Computed values

* Na2MgSn in P63/mmc, -1.5% biaxial strain in the (0001) plane: DFT (PBEsol) strain-induced change in total energy 3.678 meV atom⁻¹, mean in-plane stress (negative in compression) -1.345 GPa
* HfNiSi in F-43m, +2.25% uniaxial strain along [001], other dimensions held: PET-OMat-S (machine-learned potential) lowest zone-center optical phonon frequency (negative if imaginary) 228.7 1/cm
* WC-type molybdenum monophosphide, -1.5% biaxial strain in the (0001) plane, other dimensions held: DFT (PBEsol) ⟨d_NN⟩ 2.418 Å, smallest first-neighbour distance of molybdenum 2.418 Å, longest Mo bond length in the first coordination shell 2.418 Å
* niobium disulphide, 2D sheet, on the lattice of VS2: DFT (PBE) E_vac − E_F 5.9 eV
* Co-Mn compound CoMn in Pm3̄m: RPBE heat of formation 0.0 eV atom⁻¹
* Sb₂SeTe₂, 2D sheet, +1.5% uniaxial strain along a shortest lattice vector: PBE0@PBE (remark: doubtful) valence band maximum below the vacuum level 5.5 eV
* In₂GaTe₂Se in P3m1, -3% biaxial strain in the (0001) plane: DFT-LDA density of electronic states g(E) within roughly 0.2 eV on either side of the Fermi level 0.404 states/eV per atom
* WNbS₂Te₂ in P6̄m2: PBE+D3(BJ) density 7.943 g/cm^3, ⟨d_NN⟩ 2.615 Å, lattice constant a 3.284 Å, lattice parameter c 13.34 Å, mean Nb-site bond distance (CN = 6) 2.792 Å